DFT results

According to r²SCAN with HSE06 band edges, the Ca vacancy in calcium indium phosphide (CaIn$_2$P$_2$) (space group P6$_3$/mmc) (in the growth environment that most promotes this defect) (remark: further charges may be stable) has a defect formation energy ΔH$_D$,q (q = -2, E$_F$ = E$_V$) of 1.47 eV. According to r²SCAN with HSE06 band edges, In on Al's site in wurtzite AlN (space group P63mc) (in the growth that favours it most) has a defect formation energy ΔH$_D$,q (q = 0, E$_F$ = E$_V$) of 1.55 eV, a defect formation energy ΔH$_D$,q (q = -1, E$_F$ = E$_V$) of 7.50 eV and a defect formation energy ΔH$_D$,q (q = -2, E$_F$ = E$_V$) of 12.98 eV. At the r²SCAN+rVV10 with HSE06 band edges level, Si at the As position in K$_2$GeAs$_2$ (space group Ibam) (in the growth environment that most promotes this defect) (remark: further charges may be stable) shows a defect formation energy ΔH$_D$,q (q = +1, E$_F$ = E$_V$) of 1.81 eV, a defect formation energy ΔH$_D$,q (q = 0, E$_F$ = E$_V$) of 1.40 eV and a defect formation energy ΔH$_D$,q (q = -1, E$_F$ = E$_V$) of 2.35 eV. According to r²SCAN with HSE06 band edges, H at an interstitial site in silver scandium selenide (AgScSe$_2$) (space group P$\bar{3}$m1) (in the growth environment that most promotes this defect) has a defect formation energy ΔH$_D$,q (q = +1, E$_F$ = E$_V$) of 1.27 eV, a defect formation energy ΔH$_D$,q (q = -1, E$_F$ = E$_V$) of 2.76 eV and a defect formation energy ΔH$_D$,q (q = -2, E$_F$ = E$_V$) of 4.74 eV. According to r²SCAN+rVV10 with HSE06 band edges, the Se vacancy in ordered Sr$_{0.5}$Ca$_{0.5}$Se (space group P4/nmm) (2c site at fractional coordinates (0.25, 0.25, 0.38), growth optimized for forming this defect) (remark: further charges may be stable) has a defect formation energy ΔH$_D$,q (q = +2, E$_F$ = E$_V$) of -3.38 eV, a defect formation energy ΔH$_D$,q (q = +1, E$_F$ = E$_V$) of -1.94 eV and a defect formation energy ΔH$_D$,q (q = 0, E$_F$ = E$_V$) of 0.55 eV. According to r²SCAN with HSE06 band edges, Li at an interstitial site in theta-alumina (in the growth environment that most promotes this defect) (remark: further charges may be stable) has a defect formation energy ΔH$_D$,q (q = +1, E$_F$ = E$_V$) of -1.71 eV. According to r²SCAN with HSE06 band edges, interstitial H in ZnWO4 (space group P2/c) (in the growth that favours it most) (remark: further charges may be stable) has a defect formation energy ΔH$_D$,q (q = +1, E$_F$ = E$_V$) of -2.45 eV, a defect formation energy ΔH$_D$,q (q = 0, E$_F$ = E$_V$) of 1.47 eV and a defect formation energy ΔH$_D$,q (q = -1, E$_F$ = E$_V$) of 6.66 eV. According to r²SCAN with HSE06 band edges, H at an interstitial site in calcium silver scandium sulfide (CaAgScS$_3$) (space group P2$_1$/m) (in the growth environment that most promotes this defect) has a defect formation energy ΔH$_D$,q (q = +1, E$_F$ = E$_V$) of 0.52 eV, a defect formation energy ΔH$_D$,q (q = 0, E$_F$ = E$_V$) of 2.04 eV and a defect formation energy ΔH$_D$,q (q = -1, E$_F$ = E$_V$) of 2.80 eV. At the r²SCAN+rVV10 with HSE06 band edges level, Li at the Cd position in ordered CdTe$_{0.25}$Se$_{0.25}$S$_{0.5}$ (space group I$\bar{4}$2m) (in the growth environment that most promotes this defect) shows a defect formation energy ΔH$_D$,q (q = +1, E$_F$ = E$_V$) of 1.67 eV, a defect formation energy ΔH$_D$,q (q = 0, E$_F$ = E$_V$) of 1.28 eV and a defect formation energy ΔH$_D$,q (q = -1, E$_F$ = E$_V$) of 1.37 eV. According to r²SCAN with HSE06 band edges, the N vacancy in Na$_2$LiN$_3$H$_6$ (space group P4$_2$/m) (Wyckoff position 8k (0.2, 0.72, 0.34), in equilibrium with the host's decomposition products) (remark: further charges may be stable) has a defect formation energy ΔH$_D$,q (q = +1, E$_F$ = E$_V$) of -1.91 eV and a defect formation energy ΔH$_D$,q (q = 0, E$_F$ = E$_V$) of 2.05 eV. According to r²SCAN with HSE06 band edges, interstitial O in BaIn2O4 (space group P21/m) (in the growth that favours it most) has a defect formation energy ΔH$_D$,q (q = +2, E$_F$ = E$_V$) of 0.57 eV, a defect formation energy ΔH$_D$,q (q = +1, E$_F$ = E$_V$) of 1.28 eV, a defect formation energy ΔH$_D$,q (q = 0, E$_F$ = E$_V$) of 2.02 eV, a defect formation energy ΔH$_D$,q (q = -1, E$_F$ = E$_V$) of 4.26 eV and a defect formation energy ΔH$_D$,q (q = -2, E$_F$ = E$_V$) of 7.01 eV. At the r²SCAN+rVV10 with HSE06 band edges level, a Cd antisite on the Ho site in cesium holmium cadmium telluride (CsHoCdTe$_3$) (space group Cmcm) (in the growth environment that most promotes this defect) (remark: further charges may be stable) shows a defect formation energy ΔH$_D$,q (q = +1, E$_F$ = E$_V$) of 1.05 eV, a defect formation energy ΔH$_D$,q (q = 0, E$_F$ = E$_V$) of 0.82 eV and a defect formation energy ΔH$_D$,q (q = -1, E$_F$ = E$_V$) of 1.24 eV.